Crystal & System & Functional & Remark & Energy relative to O on the surface [eV] \\
\hline
subsurface interstitial O under the Pd(111) surface & the most weakly bound atom of an adsorbed layer of 15.1 O atoms/nm² (9 per cell), with the others left on the surface, most stable site up to 2.15 Å deep & r2SCAN+rVV10 on rescaled rev-vdW-DF2 geometries & the same calculation in rev-vdW-DF2 missed its lab check on pure metals; a host atom moved far off its site; metastable, as a structure with a displaced host atom lies over 1 eV lower; reference state: metastable, as a structure with a displaced host atom lies over 1 eV lower & -1.16 \\